Calculated properties

According to r2SCAN+rVV10, (H3O)Mg(SO3F)3 in R3 has a formation energy from the elements of -1.69 eV atom⁻¹.
According to r2SCAN with spin-orbit coupling, Li4BiSe2I3 in R-3m has a r2SCAN spin splitting at the valence band maximum of 0.000 meV, a valence-band-edge Rashba constant calculated with r²SCAN of 0.00 eV Å, a spin splitting at the bottom of the conduction band with the r2SCAN meta-GGA of 0.000 meV, a Rashba coupling strength α_R at the bottom of the conduction band in r2SCAN of 0.00 eV Å and a valley splitting Δ_v of the valence band edge at the r²SCAN level of 0.000 meV.
At the r2SCAN meta-GGA level, NH₄FeS₂ in C2/c, monoclinic shows a V/N of 13.2 Å³/atom.
At the r2SCAN meta-GGA level, KAu(IO₃)₄ in P1, triclinic shows an ε_∞ (r2SCAN) of 3.93.